Relaxed structures from a DFT study of Ag at the coincidence interface of Cu(111) with two sheets of 2H-MoS2

They can include metastable forms and reference structures, such as a clean host or a free molecule. Learned potentials proposed many of the starting structures, and made any amorphous part.

A periodic cell (AgCu113Mo24S48), relaxed in r2SCAN+rVV10 with the first 31 atoms held:
186
Lattice="-10.0695 4.3602 0 1.2587 -10.9005 0 0 0 24.2559" pbc="T T T"
Cu -2.632 -4.004 0.628
Cu -3.869 -6.248 0.667
Cu -1.297 -6.196 0.668
Cu -5.198 -4.065 0.668
Cu -0.071 -3.953 0.667
Cu -3.957 -1.812 0.667
Cu -1.402 -1.752 0.668
Cu 1.121 -10.512 0.813
Cu -2.593 -8.385 0.753
Cu -0.075 -8.361 0.813
Cu -6.429 -6.229 0.761
Cu -7.684 -4.04 0.813
Cu -8.876 -1.82 0.761
Cu -6.446 -1.847 0.753
Cu -7.65 0.378 0.776
Cu -5.177 0.36 0.776
Cu -2.661 0.397 0.761
Cu -6.398 2.511 0.776
Cu -8.927 2.58 0.753
S -2.632 -4.004 22.599
S -2.005 -9.454 22.706
S -7.037 -7.277 22.706
S -3.888 -6.867 22.655
S -0.783 -6.52 22.654
S -8.926 -4.731 22.714
S -5.735 -4.347 22.654
S -7.665 -1.823 22.706
S -4.483 -1.485 22.655
S -1.378 -1.145 22.654
S -9.595 0.699 22.655
S -6.408 1.083 22.722
Cu -2.607 -6.899 2.732
Cu -3.884 -4.742 2.691
Cu -1.369 -4.719 2.691
Cu -5.152 -2.58 2.734
Cu -2.646 -2.553 2.693
Cu -0.139 -2.535 2.734
Cu -1.362 -9.085 2.808
Cu -7.68 -6.905 2.811
Cu -5.136 -6.909 2.763
Cu -0.102 -6.896 2.783
Cu -6.403 -4.751 2.784
Cu -7.667 -2.564 2.809
Cu -8.935 -0.359 2.763
Cu -6.412 -0.386 2.785
Cu -3.896 -0.386 2.764
Cu -1.395 -0.368 2.787
Cu -7.678 1.822 2.784
Cu -5.134 1.813 2.783
Cu -8.926 -4.731 2.853
Cu -3.879 -7.629 4.801
Cu -1.373 -7.626 4.82
Cu -5.135 -5.457 4.81
Cu -2.63 -5.448 4.782
Cu -0.127 -5.445 4.809
Cu -6.401 -3.289 4.822
Cu -3.885 -3.291 4.786
Cu -1.386 -3.283 4.786
Cu -7.675 -1.1 4.818
Cu -5.146 -1.122 4.807
Cu -2.639 -1.122 4.817
Cu -0.13 -1.108 4.828
Cu -8.941 1.086 4.803
Cu -6.407 1.08 4.805
Cu -3.888 1.07 4.815
Cu -7.664 3.267 4.82
Cu -0.123 -9.828 4.855
Cu -7.661 -5.463 4.855
Cu -8.932 -3.271 4.853
Cu -2.629 -8.369 6.847
Cu -5.145 0.336 6.839
Cu -7.673 0.352 6.839
Cu -6.402 2.537 6.841
Cu 1.133 -10.561 6.887
Cu -0.123 -8.36 6.884
Cu -6.396 -6.191 6.881
Cu -3.881 -6.182 6.868
Cu -1.38 -6.174 6.875
Cu -7.666 -4.012 6.883
Cu -5.145 -4.012 6.879
Cu -2.636 -4.009 6.888
Cu -0.124 -3.998 6.87
Cu -3.892 -1.856 6.889
Cu -8.936 -1.816 6.879
Cu -6.407 -1.842 6.858
Cu -1.388 -1.85 6.896
Cu -2.641 0.33 6.879
Cu -8.937 2.53 6.86
Cu -1.382 -9.112 8.898
Cu -7.666 -6.924 8.903
Cu -5.12 -6.927 8.922
Cu -2.621 -6.949 8.91
Cu -0.124 -6.891 8.938
Cu -8.936 -4.74 8.903
Cu -6.404 -4.748 8.934
Cu -3.912 -4.733 8.944
Cu -1.346 -4.706 8.941
Cu -7.672 -2.555 8.901
Cu -6.412 -0.386 8.855
Cu -3.912 -0.41 8.92
Cu -1.397 -0.403 8.938
Cu -8.923 -0.347 8.915
Cu -7.666 1.808 8.859
Cu -5.147 1.787 8.857
Cu -5.171 -2.569 8.959
Cu -2.65 -2.574 9.011
Cu -0.115 -2.542 8.959
Cu -6.418 1.061 10.84
Cu -0.121 -9.831 10.911
Cu -7.695 -5.477 10.915
Cu -8.913 -3.292 10.914
Cu -7.653 -1.088 10.891
Cu -3.914 1.05 10.893
Cu -7.656 3.235 10.895
Cu -3.888 -7.76 10.968
Cu -1.304 -7.726 10.977
Cu -5.224 -5.532 11.019
Cu 0.003 -5.433 11.021
Cu -6.475 -3.313 10.986
Cu -5.229 -1.092 10.975
Cu -2.691 -1.061 11.031
Cu -0.107 -1.041 10.984
Cu -8.878 1.136 10.974
Ag -2.607 -5.478 11.057
Cu -3.983 -3.246 11.065
Cu -1.33 -3.179 11.066
S -3.676 -8.687 13.291
S -0.554 -8.34 13.287
S -8.712 -6.572 13.274
S -5.534 -6.147 13.321
S -7.425 -3.628 13.278
S -9.39 -1.1 13.321
S -6.167 -0.747 13.281
S -3.026 -0.404 13.311
S -8.109 1.794 13.282
S -4.265 -3.283 13.365
S -1.183 -2.946 13.365
S -2.422 -5.801 13.468
Mo -1.996 -9.456 14.875
Mo -7.03 -7.268 14.869
Mo -3.898 -6.911 14.94
Mo -0.732 -6.558 14.944
Mo -8.921 -4.73 14.86
Mo -5.772 -4.355 14.911
Mo -7.665 -1.82 14.87
Mo -4.508 -1.461 14.905
Mo -1.358 -1.101 14.906
Mo -9.555 0.715 14.909
Mo -6.402 1.084 14.855
Mo -2.627 -3.992 14.986
S -3.68 -8.757 16.444
S -0.518 -8.401 16.448
S -8.694 -6.531 16.43
S -7.474 -3.631 16.43
S -6.205 -0.722 16.428
S -3.04 -0.359 16.45
S -8.065 1.819 16.427
S -5.592 -6.18 16.465
S -2.417 -5.841 16.522
S -4.332 -3.255 16.498
S -1.13 -2.892 16.498
S -9.316 -1.099 16.466
S -3.912 -6.93 19.522
S -0.729 -6.566 19.524
S -5.801 -4.372 19.524
S -2.632 -4.004 19.476
S -4.525 -1.434 19.522
S -1.365 -1.077 19.524
S -9.529 0.709 19.522
S -2.006 -9.442 19.552
S -7.048 -7.286 19.553
S -8.925 -4.732 19.566
S -7.652 -1.829 19.552
S -6.408 1.082 19.559
Mo -2.429 -5.817 21.043
Mo -4.303 -3.274 21.044
Mo -1.163 -2.923 21.044
Mo -3.687 -8.724 21.109
Mo -0.539 -8.363 21.115
Mo -8.715 -6.554 21.115
Mo -5.573 -6.183 21.088
Mo -7.452 -3.639 21.115
Mo -9.345 -1.103 21.088
Mo -6.191 -0.732 21.109
Mo -3.047 -0.369 21.088
Mo -8.087 1.801 21.11

A periodic cell (AgCu113Mo24S48), relaxed in r2SCAN+rVV10 with the first 31 atoms held:
186
Lattice="-10.0695 4.3602 0 1.2587 -10.9005 0 0 0 24.2559" pbc="T T T"
Cu -2.632 -4.004 0.628
Cu -3.869 -6.248 0.667
Cu -1.297 -6.196 0.668
Cu -5.198 -4.065 0.668
Cu -0.071 -3.953 0.667
Cu -3.957 -1.812 0.667
Cu -1.402 -1.752 0.668
Cu 1.121 -10.512 0.813
Cu -2.593 -8.385 0.753
Cu -0.075 -8.361 0.813
Cu -6.429 -6.229 0.761
Cu -7.684 -4.04 0.813
Cu -8.876 -1.82 0.761
Cu -6.446 -1.847 0.753
Cu -7.65 0.378 0.776
Cu -5.177 0.36 0.776
Cu -2.661 0.397 0.761
Cu -6.398 2.511 0.776
Cu -8.927 2.58 0.753
S -2.632 -4.004 22.599
S -2.005 -9.454 22.706
S -7.037 -7.277 22.706
S -3.888 -6.867 22.655
S -0.783 -6.52 22.654
S -8.926 -4.731 22.714
S -5.735 -4.347 22.654
S -7.665 -1.823 22.706
S -4.483 -1.485 22.655
S -1.378 -1.145 22.654
S -9.595 0.699 22.655
S -6.408 1.083 22.722
Cu -2.608 -6.9 2.735
Cu -3.884 -4.744 2.695
Cu -1.37 -4.723 2.694
Cu -5.151 -2.583 2.736
Cu -2.646 -2.556 2.694
Cu -0.141 -2.539 2.734
Cu -1.364 -9.086 2.809
Cu -7.681 -6.908 2.808
Cu -5.137 -6.911 2.765
Cu -0.103 -6.899 2.784
Cu -6.401 -4.753 2.784
Cu -7.666 -2.568 2.809
Cu -8.936 -0.363 2.765
Cu -6.413 -0.389 2.785
Cu -3.898 -0.387 2.764
Cu -1.396 -0.37 2.783
Cu -7.68 1.818 2.785
Cu -5.137 1.812 2.784
Cu -8.927 -4.734 2.851
Cu -3.883 -7.631 4.807
Cu -1.376 -7.631 4.825
Cu -7.661 -5.468 4.85
Cu -5.136 -5.461 4.816
Cu -2.632 -5.454 4.793
Cu -0.13 -5.455 4.814
Cu -6.397 -3.295 4.824
Cu -3.883 -3.296 4.793
Cu -1.39 -3.292 4.789
Cu -7.675 -1.107 4.818
Cu -5.146 -1.124 4.807
Cu -2.641 -1.124 4.812
Cu -0.132 -1.114 4.821
Cu -8.947 1.077 4.805
Cu -6.411 1.074 4.806
Cu -3.891 1.069 4.818
Cu -7.668 3.26 4.818
Cu -0.124 -9.833 4.851
Cu -8.931 -3.279 4.85
Cu -7.679 0.339 6.84
Cu -5.15 0.335 6.842
Cu -6.412 2.53 6.841
Cu 1.132 -10.569 6.877
Cu -2.637 -8.365 6.857
Cu -0.123 -8.371 6.88
Cu -6.402 -6.199 6.878
Cu -3.886 -6.186 6.887
Cu -1.385 -6.185 6.893
Cu -7.658 -4.021 6.876
Cu -5.134 -4.02 6.893
Cu -2.636 -4.024 6.91
Cu -0.136 -4.02 6.88
Cu -3.891 -1.857 6.887
Cu -1.391 -1.86 6.882
Cu -8.934 -1.831 6.876
Cu -6.4 -1.849 6.858
Cu -2.646 0.329 6.874
Cu -8.946 2.517 6.855
Cu -1.402 -9.101 8.889
Cu -7.673 -6.943 8.895
Cu -5.136 -6.939 8.922
Cu -0.12 -6.91 8.93
Cu -6.383 -4.759 8.929
Cu -8.916 -4.746 8.886
Cu -7.656 -2.564 8.892
Cu -0.133 -2.578 8.942
Cu -8.937 -0.372 8.912
Cu -6.414 -0.393 8.859
Cu -3.916 -0.409 8.92
Cu -1.402 -0.425 8.912
Cu -7.681 1.79 8.856
Cu -5.162 1.794 8.859
Cu -2.636 -6.923 8.954
Cu -3.887 -4.76 9.005
Cu -1.378 -4.744 9.004
Cu -5.157 -2.58 8.964
Cu -2.653 -2.588 8.997
Cu -6.434 1.058 10.841
Cu -7.62 -5.51 10.899
Cu -8.89 -3.25 10.899
Cu -7.673 -1.091 10.89
Cu -3.984 1.044 10.892
Cu -7.647 3.211 10.899
Cu -3.873 -7.72 10.975
Cu -1.363 -7.614 10.965
Cu -5.151 -5.555 11.031
Cu -0.06 -5.438 11.027
Cu -6.461 -3.331 10.983
Cu -5.249 -1.12 10.978
Cu -2.748 -1.143 11.017
Cu -0.081 -1.134 10.952
Cu -8.891 1.1 10.958
Ag -0.134 -9.842 11.051
Cu -2.612 -5.493 11.071
Cu -3.962 -3.327 11.07
Cu -1.374 -3.257 11.064
S -3.672 -8.684 13.281
S -0.557 -8.318 13.316
S -8.706 -6.558 13.296
S -5.541 -6.133 13.314
S -7.433 -3.618 13.279
S -9.386 -1.083 13.31
S -6.168 -0.739 13.279
S -3.03 -0.397 13.313
S -8.103 1.813 13.277
S -2.433 -5.775 13.361
S -4.275 -3.271 13.358
S -1.18 -2.926 13.352
Mo -2 -9.445 14.879
Mo -7.025 -7.258 14.874
Mo -3.888 -6.889 14.906
Mo -0.751 -6.526 14.918
Mo -8.919 -4.714 14.874
Mo -5.775 -4.343 14.908
Mo -7.667 -1.809 14.867
Mo -4.51 -1.451 14.904
Mo -1.361 -1.09 14.908
Mo -9.554 0.73 14.899
Mo -6.402 1.097 14.85
Mo -2.629 -3.989 14.953
S -3.684 -8.73 16.431
S -0.528 -8.367 16.443
S -8.693 -6.522 16.437
S -7.47 -3.615 16.436
S -6.207 -0.709 16.425
S -8.064 1.827 16.426
S -5.575 -6.17 16.453
S -2.425 -5.822 16.491
S -4.323 -3.251 16.486
S -1.138 -2.891 16.483
S -9.328 -1.085 16.452
S -3.043 -0.349 16.453
S -3.912 -6.93 19.522
S -0.73 -6.566 19.524
S -5.801 -4.371 19.524
S -2.632 -4.005 19.475
S -4.525 -1.434 19.521
S -1.365 -1.077 19.524
S -9.529 0.71 19.522
S -2.007 -9.441 19.552
S -7.047 -7.285 19.552
S -8.925 -4.732 19.565
S -7.652 -1.828 19.552
S -6.408 1.082 19.558
Mo -2.429 -5.817 21.043
Mo -4.303 -3.274 21.043
Mo -1.163 -2.923 21.043
Mo -3.687 -8.724 21.109
Mo -0.539 -8.362 21.115
Mo -8.715 -6.553 21.115
Mo -5.573 -6.182 21.087
Mo -7.452 -3.638 21.115
Mo -9.345 -1.103 21.087
Mo -6.191 -0.732 21.109
Mo -3.048 -0.369 21.087
Mo -8.087 1.801 21.109

A periodic cell (AgCu113Mo24S48), relaxed in r2SCAN+rVV10 with the first 31 atoms held:
186
Lattice="-10.0695 4.3602 0 1.2587 -10.9005 0 0 0 24.2559" pbc="T T T"
Cu -2.632 -4.004 0.628
Cu -3.869 -6.248 0.667
Cu -1.297 -6.196 0.668
Cu -5.198 -4.065 0.668
Cu -0.071 -3.953 0.667
Cu -3.957 -1.812 0.667
Cu -1.402 -1.752 0.668
Cu 1.121 -10.512 0.813
Cu -2.593 -8.385 0.753
Cu -0.075 -8.361 0.813
Cu -6.429 -6.229 0.761
Cu -7.684 -4.04 0.813
Cu -8.876 -1.82 0.761
Cu -6.446 -1.847 0.753
Cu -7.65 0.378 0.776
Cu -5.177 0.36 0.776
Cu -2.661 0.397 0.761
Cu -6.398 2.511 0.776
Cu -8.927 2.58 0.753
S -2.632 -4.004 22.599
S -2.005 -9.454 22.706
S -7.037 -7.277 22.706
S -3.888 -6.867 22.655
S -0.783 -6.52 22.654
S -8.926 -4.731 22.714
S -5.735 -4.347 22.654
S -7.665 -1.823 22.706
S -4.483 -1.485 22.655
S -1.378 -1.145 22.654
S -9.595 0.699 22.655
S -6.408 1.083 22.722
Cu -2.612 -6.898 2.734
Cu -3.889 -4.742 2.694
Cu -1.374 -4.721 2.691
Cu -5.156 -2.58 2.736
Cu -2.651 -2.554 2.694
Cu -0.145 -2.537 2.732
Cu -1.367 -9.085 2.807
Cu -7.685 -6.906 2.81
Cu -5.14 -6.908 2.767
Cu -0.106 -6.897 2.782
Cu -6.405 -4.751 2.787
Cu -7.67 -2.566 2.808
Cu -8.939 -0.36 2.761
Cu -6.415 -0.385 2.783
Cu -3.9 -0.385 2.766
Cu -1.4 -0.37 2.785
Cu -7.682 1.821 2.784
Cu -5.138 1.815 2.784
Cu -8.93 -4.733 2.85
Cu -0.13 -9.834 4.849
Cu -3.887 -7.626 4.809
Cu -1.381 -7.627 4.819
Cu -5.143 -5.457 4.821
Cu -2.64 -5.448 4.786
Cu -0.136 -5.448 4.805
Cu -8.937 -3.275 4.846
Cu -6.407 -3.29 4.827
Cu -3.897 -3.291 4.791
Cu -1.399 -3.286 4.785
Cu -7.681 -1.101 4.812
Cu -5.155 -1.118 4.808
Cu -2.649 -1.122 4.817
Cu -0.14 -1.113 4.825
Cu -8.952 1.083 4.8
Cu -6.414 1.082 4.803
Cu -3.895 1.074 4.819
Cu -7.674 3.265 4.821
Cu -7.669 -5.466 4.854
Cu -5.156 0.345 6.84
Cu -7.681 0.352 6.828
Cu -6.415 2.54 6.842
Cu 1.122 -10.571 6.88
Cu -2.639 -8.357 6.86
Cu -0.132 -8.374 6.868
Cu -6.411 -6.194 6.885
Cu -3.891 -6.177 6.889
Cu -1.397 -6.175 6.874
Cu -7.674 -4.017 6.882
Cu -5.155 -4.013 6.899
Cu -2.66 -4.007 6.894
Cu -0.148 -4.004 6.867
Cu -1.404 -1.853 6.895
Cu -8.944 -1.822 6.862
Cu -6.416 -1.841 6.86
Cu -3.911 -1.85 6.89
Cu -2.653 0.331 6.878
Cu -8.954 2.521 6.86
Cu -1.399 -9.111 8.895
Cu -7.684 -6.939 8.902
Cu -5.137 -6.924 8.922
Cu -0.137 -6.924 8.888
Cu -8.945 -4.762 8.891
Cu -6.414 -4.754 8.945
Cu -1.424 -4.71 8.943
Cu -7.685 -2.56 8.895
Cu -6.418 -0.38 8.854
Cu -3.931 -0.4 8.922
Cu -1.413 -0.406 8.937
Cu -8.93 -0.343 8.873
Cu -7.678 1.807 8.856
Cu -5.158 1.805 8.861
Cu -2.634 -6.914 8.962
Cu -3.915 -4.742 9.003
Cu -5.185 -2.572 8.972
Cu -2.68 -2.561 9.004
Cu -0.144 -2.56 8.963
Cu -6.423 1.075 10.841
Cu -0.146 -9.826 10.908
Cu -7.698 -5.495 10.918
Cu -8.922 -3.34 10.888
Cu -7.64 -1.086 10.87
Cu -3.943 1.059 10.898
Cu -7.656 3.253 10.893
Cu -3.889 -7.715 10.976
Cu -1.376 -7.724 10.968
Cu -5.195 -5.53 11.035
Ag -0.115 -5.428 11.046
Cu -6.484 -3.322 10.998
Cu -5.232 -1.101 10.984
Cu -2.717 -1.05 11.033
Cu -0.132 -1.044 10.984
Cu -8.876 1.182 10.966
Cu -2.699 -5.499 11.062
Cu -3.973 -3.292 11.076
Cu -1.421 -3.169 11.066
S -3.658 -8.701 13.284
S -0.529 -8.343 13.282
S -8.691 -6.569 13.278
S -5.523 -6.146 13.317
S -7.402 -3.622 13.295
S -6.147 -0.753 13.299
S -3.006 -0.409 13.315
S -8.091 1.789 13.29
S -2.41 -5.791 13.364
S -4.252 -3.281 13.367
S -1.156 -2.944 13.365
S -9.329 -1.099 13.411
Mo -1.974 -9.457 14.872
Mo -7.009 -7.271 14.872
Mo -3.868 -6.903 14.908
Mo -0.732 -6.557 14.932
Mo -8.899 -4.729 14.867
Mo -5.751 -4.359 14.916
Mo -7.624 -1.829 14.909
Mo -4.484 -1.461 14.914
Mo -1.339 -1.102 14.909
Mo -9.534 0.725 14.934
Mo -6.382 1.083 14.864
Mo -2.606 -4.004 14.961
S -3.655 -8.742 16.431
S -0.505 -8.393 16.443
S -8.674 -6.533 16.433
S -8.039 1.825 16.442
S -5.555 -6.189 16.455
S -2.406 -5.841 16.497
S -7.448 -3.649 16.453
S -4.299 -3.266 16.493
S -1.128 -2.897 16.499
S -9.311 -1.107 16.482
S -6.169 -0.715 16.451
S -3.016 -0.355 16.454
S -3.911 -6.93 19.522
S -0.73 -6.567 19.524
S -5.8 -4.372 19.524
S -2.631 -4.005 19.476
S -4.524 -1.435 19.522
S -1.364 -1.077 19.524
S -9.528 0.71 19.522
S -2.006 -9.441 19.552
S -7.047 -7.286 19.552
S -8.925 -4.732 19.566
S -7.652 -1.829 19.552
S -6.407 1.082 19.559
Mo -2.429 -5.817 21.044
Mo -4.302 -3.274 21.044
Mo -1.163 -2.923 21.044
Mo -3.686 -8.724 21.109
Mo -0.539 -8.363 21.115
Mo -8.715 -6.554 21.115
Mo -5.572 -6.183 21.088
Mo -7.452 -3.639 21.115
Mo -9.344 -1.103 21.087
Mo -6.191 -0.732 21.109
Mo -3.047 -0.369 21.087
Mo -8.087 1.801 21.109

A periodic cell (AgCu113Mo24S48), relaxed in r2SCAN+rVV10 with the first 31 atoms held:
186
Lattice="-10.0695 4.3602 0 1.2587 -10.9005 0 0 0 24.2559" pbc="T T T"
Cu -2.632 -4.004 0.628
Cu -3.869 -6.248 0.667
Cu -1.297 -6.196 0.668
Cu -5.198 -4.065 0.668
Cu -0.071 -3.953 0.667
Cu -3.957 -1.812 0.667
Cu -1.402 -1.752 0.668
Cu 1.121 -10.512 0.813
Cu -2.593 -8.385 0.753
Cu -0.075 -8.361 0.813
Cu -6.429 -6.229 0.761
Cu -7.684 -4.04 0.813
Cu -8.876 -1.82 0.761
Cu -6.446 -1.847 0.753
Cu -7.65 0.378 0.776
Cu -5.177 0.36 0.776
Cu -2.661 0.397 0.761
Cu -6.398 2.511 0.776
Cu -8.927 2.58 0.753
S -2.632 -4.004 22.599
S -2.005 -9.454 22.706
S -7.037 -7.277 22.706
S -3.888 -6.867 22.655
S -0.783 -6.52 22.654
S -8.926 -4.731 22.714
S -5.735 -4.347 22.654
S -7.665 -1.823 22.706
S -4.483 -1.485 22.655
S -1.378 -1.145 22.654
S -9.595 0.699 22.655
S -6.408 1.083 22.722
Cu -2.612 -6.896 2.733
Cu -3.888 -4.74 2.694
Cu -1.373 -4.718 2.693
Cu -5.154 -2.579 2.737
Cu -2.649 -2.553 2.696
Cu -0.144 -2.535 2.736
Cu -1.367 -9.082 2.807
Cu -7.685 -6.904 2.809
Cu -5.141 -6.906 2.764
Cu -0.106 -6.893 2.783
Cu -8.931 -4.729 2.85
Cu -6.406 -4.748 2.785
Cu -7.669 -2.563 2.808
Cu -8.938 -0.358 2.764
Cu -6.414 -0.384 2.785
Cu -3.9 -0.384 2.764
Cu -1.399 -0.367 2.784
Cu -7.683 1.822 2.785
Cu -5.139 1.816 2.783
Cu -0.131 -9.825 4.848
Cu -3.889 -7.623 4.802
Cu -1.382 -7.621 4.819
Cu -5.145 -5.452 4.814
Cu -2.638 -5.444 4.788
Cu -0.134 -5.443 4.81
Cu -8.937 -3.268 4.848
Cu -6.405 -3.286 4.826
Cu -3.891 -3.29 4.797
Cu -1.395 -3.284 4.794
Cu -7.678 -1.096 4.816
Cu -5.15 -1.116 4.808
Cu -2.646 -1.119 4.814
Cu -0.14 -1.106 4.825
Cu -8.952 1.086 4.808
Cu -6.415 1.083 4.805
Cu -3.896 1.076 4.816
Cu -7.675 3.269 4.819
Cu -7.671 -5.459 4.851
Cu -2.644 -8.354 6.849
Cu -5.155 0.347 6.843
Cu -7.683 0.356 6.841
Cu -6.418 2.543 6.839
Cu 1.118 -10.557 6.879
Cu -0.133 -8.358 6.872
Cu -6.418 -6.185 6.876
Cu -3.9 -6.17 6.873
Cu -1.393 -6.166 6.879
Cu -7.673 -4.007 6.88
Cu -5.151 -4.009 6.897
Cu -2.647 -4.011 6.916
Cu -0.144 -4.003 6.887
Cu -3.899 -1.85 6.891
Cu -8.937 -1.811 6.867
Cu -6.407 -1.834 6.86
Cu -1.4 -1.849 6.893
Cu -2.654 0.334 6.87
Cu -8.955 2.53 6.86
Cu -1.403 -9.114 8.873
Cu -7.695 -6.922 8.898
Cu -5.157 -6.914 8.906
Cu -2.661 -6.895 8.916
Cu -0.113 -6.877 8.897
Cu -8.948 -4.736 8.894
Cu -6.414 -4.745 8.939
Cu -7.665 -2.546 8.891
Cu -6.421 -0.375 8.864
Cu -3.928 -0.404 8.921
Cu -1.415 -0.404 8.928
Cu -8.939 -0.342 8.913
Cu -7.686 1.814 8.857
Cu -5.164 1.809 8.859
Cu -3.91 -4.736 9.002
Cu -1.387 -4.724 9.008
Cu -5.171 -2.566 8.968
Cu -2.662 -2.568 9.014
Cu -0.14 -2.551 8.962
Cu -6.448 1.076 10.844
Cu -0.123 -9.855 10.892
Cu -3.958 -7.698 10.944
Cu -7.698 -5.479 10.916
Cu -8.878 -3.281 10.888
Cu -7.68 -1.081 10.891
Cu -3.977 1.033 10.893
Cu -7.688 3.254 10.887
Ag -1.375 -7.637 11.047
Cu -5.189 -5.523 11.028
Cu -0.041 -5.375 11.021
Cu -6.463 -3.317 10.988
Cu -5.253 -1.103 10.988
Cu -2.712 -1.062 11.035
Cu -0.131 -1.054 10.982
Cu -8.898 1.15 10.971
Cu -2.659 -5.413 11.063
Cu -3.965 -3.277 11.076
Cu -1.375 -3.216 11.075
S -3.642 -8.73 13.288
S -8.687 -6.592 13.287
S -5.516 -6.168 13.311
S -7.403 -3.653 13.288
S -9.36 -1.121 13.311
S -6.138 -0.774 13.287
S -3 -0.427 13.322
S -8.081 1.772 13.28
S -0.5 -8.394 13.365
S -2.407 -5.809 13.362
S -4.248 -3.299 13.364
S -1.157 -2.959 13.36
Mo -1.974 -9.489 14.898
Mo -7.003 -7.295 14.87
Mo -3.861 -6.927 14.905
Mo -0.721 -6.568 14.925
Mo -8.876 -4.76 14.892
Mo -5.746 -4.377 14.912
Mo -7.639 -1.844 14.874
Mo -4.481 -1.484 14.912
Mo -1.333 -1.125 14.915
Mo -9.529 0.692 14.903
Mo -6.376 1.06 14.856
Mo -2.602 -4.024 14.958
S -3.662 -8.763 16.438
S -8.661 -6.569 16.447
S -5.549 -6.209 16.45
S -7.434 -3.648 16.447
S -6.181 -0.743 16.432
S -8.04 1.792 16.427
S -0.495 -8.406 16.458
S -2.399 -5.86 16.492
S -4.296 -3.288 16.492
S -1.112 -2.93 16.488
S -9.303 -1.122 16.457
S -3.014 -0.39 16.467
S -3.911 -6.931 19.522
S -0.729 -6.567 19.524
S -5.8 -4.373 19.524
S -2.631 -4.006 19.475
S -4.525 -1.435 19.521
S -1.364 -1.078 19.524
S -9.528 0.709 19.522
S -2.006 -9.442 19.552
S -7.047 -7.286 19.552
S -8.924 -4.733 19.565
S -7.652 -1.829 19.552
S -6.407 1.081 19.558
Mo -2.429 -5.818 21.044
Mo -4.302 -3.274 21.043
Mo -1.163 -2.924 21.043
Mo -3.686 -8.724 21.109
Mo -0.538 -8.363 21.115
Mo -8.715 -6.554 21.115
Mo -5.572 -6.183 21.088
Mo -7.452 -3.639 21.115
Mo -9.344 -1.103 21.087
Mo -6.191 -0.732 21.109
Mo -3.047 -0.369 21.087
Mo -8.087 1.801 21.109
